Calculated properties

Formula	Symmetry	Case	Theory	Work function [eV]
Ga1 Pt5 Zn4	P4/mmm, No. 123	(110) face, 8.0 Å film	DFT-r2SCAN	4.77
Ir1 Pd1 Si2	P21/m, No. 11	(110) face, 8.8 Å film	DFT-r2SCAN	4.76
NbRh5In4	P4/mmm	(101) surface, 11.9 Å film	HISS	3.84
Rh1 Ru1	-	film with its surfaces parallel to the (10-11) planes, about 9 Å thick ({20-21} on the underlying hexagonal axes), with Ni for the outermost Rh	DFT-HSE06	4.69
N2 Ti1 Zr2	C2/m, No. 12	(100) face, 9.2 Å film	r²SCAN+D3(BJ)	2.87
Mg1 Sc1 Zn3	Cmcm, No. 63	(001) face, 4.3 Å film	r²SCAN+rVV10	4.08
Ca3 Cu1 Pd1	P21/m, No. 11	(010) face, 6.3 Å film	GAM	2.62
C3 Nb2 Zr1	Immm, No. 71	(010) face, 9.0 Å film	v2-sregTM	3.49